| crystal | space group | system | functional | remark | result |
|---|---|---|---|---|---|
| YHf2N3 | P-3m1, No. 164 | (11-20) face, slab thickness = 4.9 Å | r2SCAN | - | average distance from each atom to its closest neighbor 2.208 Å; extent of the slab's atomic coordinates along the surface normal 3.719 Å; minimum interatomic distance 2.123 Å |
| InAlAsSb | Pm | Se substituting for Sb (next to 1 Al and 3 In), 1 in 6 | PBEsol | doubtful | ΔE_sub -0.5 eV |
| BaInAlTe4 | P4/nbm, No. 125 | - | PBEsol | - | elastic constant C13 13.19 GPa; elastic constant C33 53.08 GPa; elastic constant C44 11.39 GPa; polycrystalline Poisson's ratio ν (Hill average) 0.270; polycrystalline longitudinal sound velocity 2.756 km s⁻¹; shear sound speed (polycrystalline) 1.548 km s⁻¹ |
| CsH5P2O8 | P-1, No. 2 | - | GW (G₀W₀@PBE) | - | calculated largest gap near E_F 8.495 eV; calculated ε(lowest unoccupied) − ε(highest occupied) 8.495 eV |
| SrPb2Zr3F18 | Immm, No. 71 | - | r2SCAN | doubtful | average electron effective mass 2.14 m₀ |
| CdHg3Zn2S6 | Cm, No. 8 | neutral Cd_Zn (site 1 of 2), 36-atom supercell, elemental reference states | r2SCAN | doubtful: it includes the strain energy of another functional's geometry | energy of formation 0.3 eV |
| Li3Ba2TaN4 | C2/c, No. 15 | (001) face, slab thickness = 19.2 Å | BEEF-vdW | - | ionization energy 3.3 eV |
| LaSc2In3 | P4/mmm, No. 123 | (110) face, slab thickness = 10.2 Å | r2SCAN | - | E_surf 0.9 J/m^2 |
| Fe4CoPt3 | I4/mmm, No. 139 | - | PBEsol | - | lowest ω_opt(Γ) (< 0 if imaginary) 86.24 cm^-1 |
| Li2InAlSe4 | I-42m | neutral In vacancy, 40-atom cell | PBEsol+D3 | - | total spin magnetic moment of the cell 1 μ_B; maximum local spin moment 0.375 μ_B |
| Rb2KRhCl6 | P-3m1 | (10-10) surface, 12.1 Å film | HSE06 | - | CBM depth below vacuum 2.8 eV |
| Ni6AuCu2Sn3 | I4/mmm, No. 139 | neutral V_Ni (8-fold site), 24 atoms per supercell | HSE06 | - | N(E) within ~0.4 eV of E_F 0.383 states/eV per atom |